Calculated properties

- oxidation of the Si–Si bond in the silicon cluster model Si(OH)F2–SiH3 by aqueous peracetic acid, stepwise oxidation mechanism, 3 additional explicit waters, etchant concentration 1 mol/L: PBE0-D3(BJ)/SMD//B3LYP-D4 (remark: this method missed its lab check; the change with temperature is unreliable) log10(k_Eyring/s⁻¹) per bond at 80 °C with 1 mol/L etchant 4.7
- aqueous reaction between the OH⁻ anion and Si(OH)3-CH2SiH3 (a cluster analogue of SiC or SiCO) that breaks the Si–C linkage, 1 M etchant, 6 more waters treated explicitly, associative channel: LC-ωPBE-D3(BJ)/SMD//B3LYP-D4 (remark: this method missed its lab check; the change with temperature is unreliable; B3LYP-D4 and ωB97M-V disagree, so the saddle may be misplaced) log10(k_Eyring/s⁻¹) per bond at 80 °C with 1 mol/L etchant -5.7
- aqueous cleavage of the Zn-O bond of Zn(OH)(H2O)2-OZn(OH)(H2O)2 (a cluster model of an oxide of In, Ga, Zn or Sn, such as IGZO or ITO) by water, +3 explicit H2O, pure H2O, hydrolysis: ωB97M-V/C-PCM//B3LYP-D4 (remark: this method missed its lab check; the change with temperature is unreliable; the metal has fewer neighbors than in many solids, so may react far more easily than its film; the metal may hold too few waters; ωB97M-V's barriers on metals are below measured ones; forms with a further bridge, which can be much lower, were left out) log10(k_Eyring/s⁻¹) per bond at 80 °C in pure water 7.7, log10(k_Eyring/s⁻¹) per bond at 160 °C in pure water 7.7
- cleavage by aqueous OH⁻ of the P–O bond in the PSG cluster model PO(OH)2-OSi(OH)3, direct mechanism with no adduct intermediate, 3 additional explicit waters, etchant concentration 1 mol/L: PBE0-D3(BJ)/SMD//B3LYP-D4 (remark: this method missed its lab check; the change with temperature is unreliable) log10(k_Eyring/s⁻¹) per bond at 80 °C with 1 mol/L etchant -6.8
- aqueous cleavage of the Si-N bond of Si(OPO(OH)2)(OH)2-NHSiH3 (a cluster model of nitride in phosphoric acid) by HF2⁻, 1 M etchant, 3 more waters treated explicitly, associative channel: r2SCAN-D4/SMD//B3LYP-D4 (remark: this method missed its lab check; the change with temperature is unreliable; ωB97M-V's Si-N barriers are far below those from measured etch rates) log10(k_Eyring/s⁻¹) per bond at 80 °C with 1 mol/L etchant 8.7
- aqueous cleavage of the Si-Si bond of SiH(OH)-SiH2 in the ring SiH(OH)(SiH2)4 (a cluster model of amorphous silicon) by HF, 1 M etchant, 3 more waters treated explicitly, associative channel: r2SCAN-D4/SMD//B3LYP-D4 (remark: this method missed its lab check; the change with temperature is unreliable) log10(k_Eyring/s⁻¹) per bond at 80 °C with 1 mol/L etchant 1.1
- the aqueous cleavage of the Hf-N bond of Hf(OH)3-NHHf(OH)3 (a cluster model of the oxidised surface of a nitride of Hf) by HF2⁻, 3 further explicit waters, etchant at 1 mol/L, a path on which the metal first binds the new group: ωB97M-V/C-PCM//B3LYP-D4 (remark: this method missed its lab check; the change with temperature is unreliable; the metal has fewer neighbors than in many solids, so may react far more easily than its film; the metal may hold too few waters; ωB97M-V's barriers on metals are below measured ones; forms with a further bridge, which can be much lower, were left out) log10(k_Eyring/s⁻¹) per bond at 80 °C with 1 mol/L etchant -1.8
- aqueous hydrolysis of the Si–O bond in the Hf silicate model cluster Si(OH)3-OHf(OH)3 with the assistance of H3PO4, 1 M etchant, 3 more waters treated explicitly, associative channel: ωB97M-V/C-PCM//B3LYP-D4 (remark: this method missed its lab check; the change with temperature is unreliable; the metal has fewer neighbors than in many solids, so may react far more easily than its film; the metal may hold too few waters; forms with a further bridge, which can be much lower, were left out) log10(k_Eyring/s⁻¹) per bond at 80 °C with 1 mol/L etchant -1.0, log10(k_Eyring/s⁻¹) per bond at 160 °C with 1 mol/L etchant 1.3
- HF attack on a Ge(OH)3-SiH3 cluster representing SiGe with Ge–Si bond rupture in aqueous medium, 1 M etchant, 3 more waters treated explicitly, associative channel: PBE0-D3(BJ)/SMD//B3LYP-D4 (remark: this method missed its lab check; the change with temperature is unreliable; ωB97M-V's barriers for Ge and SiGe are far above those from measured etch rates) log10(k_Eyring/s⁻¹) per bond at 80 °C with 1 mol/L etchant -12.7
- the aqueous cleavage of the Si-F bond of Si(OSiH3)3-F (a cluster model of fluorinated SiO2) by water (helped by NH3), 3 further explicit waters, etchant at 1 mol/L, associative path: LC-ωPBE-D3(BJ)/SMD//B3LYP-D4 (remark: this method missed its lab check; the change with temperature is unreliable) log10(k_Eyring/s⁻¹) per bond at 80 °C with 1 mol/L etchant 3.6
- splitting of the silicon–fluorine bond of SiH(SiH3)2–F (a cluster mimicking silicon etched with a halogen) by OH⁻ in water, 1 M etchant, 3 more waters treated explicitly, associative channel: DLPNO-CCSD(T)/CBS//B3LYP-D4 plus ωB97M-V/SMD solvation (remark: this method missed its lab check; the change with temperature is unreliable; rough, as its top isn't a saddle) log10(k_Eyring/s⁻¹) per bond at 80 °C with 1 mol/L etchant 5.3
- aqueous oxidation of the Si-Si bond of Si(SiH3)(OH)2-SiH3 (a cluster model of silicon) by H2O2 with F⁻, stepwise oxidation mechanism, with 3 additional explicit waters, etchant as a preformed complex at 1 M: ωB97M-V/C-PCM//B3LYP-D4 (remark: this method missed its lab check; the change with temperature is unreliable) log10 k (Eyring, per bond, k in s⁻¹, 80 °C, 1 M preassociated etchant) 4.1
- aqueous cleavage of the Si-O bond of Si(C2H5)(OH)2-OSiH3 (a cluster model of a low-k film or a silane's monolayer) by H3PO4, 1 M etchant, 3 more waters treated explicitly, associative channel: r2SCAN-D4/SMD//B3LYP-D4 (remark: this method missed its lab check; the change with temperature is unreliable) log10(k_Eyring/s⁻¹) per bond at 80 °C with 1 mol/L etchant -0.1, log10(k_Eyring/s⁻¹) per bond at 160 °C with 1 mol/L etchant 0.4
- aqueous cleavage of the Zn-O bond of Zn(OH)(H2O)2-OZn(OH)(H2O)2 (a cluster model of an oxide of In, Ga, Zn or Sn, such as IGZO or ITO) by H2O2 (keeping its O-O bond), 1 M etchant, 3 more waters treated explicitly, bond from the metal to the incoming group forms first: PBE0-D3(BJ)/SMD//B3LYP-D4 (remark: this method missed its lab check; the change with temperature is unreliable; the metal has fewer neighbors than in many solids, so may react far more easily than its film; the metal may hold too few waters; ωB97M-V's barriers on metals are below measured ones; forms with a further bridge, which can be much lower, were left out) log10(k_Eyring/s⁻¹) per bond at 80 °C with 1 mol/L etchant 7.7
- aqueous cleavage of the Si-As bond of Si(OH)3-AsH2 (a cluster model of arsenic-doped silicon) by water, associative reaction in pure water with 3 more waters included explicitly: r2SCAN-D4/SMD//B3LYP-D4 (remark: this method missed its lab check; the change with temperature is unreliable) log10(k_Eyring/s⁻¹) per bond at 80 °C in pure water 1.6, log10(k_Eyring/s⁻¹) per bond at 160 °C in pure water 2.4
- the aqueous oxidation of the Si-H bond of Si(SiH3)F2-H (a cluster model of silicon) by HO2⁻, 3 further explicit waters, etchant at 1 mol/L, multistep oxidation: LC-ωPBE-D3(BJ)/SMD//B3LYP-D4 (remark: this method missed its lab check; the change with temperature is unreliable) log10(k_Eyring/s⁻¹) per bond at 80 °C with 1 mol/L etchant -0.3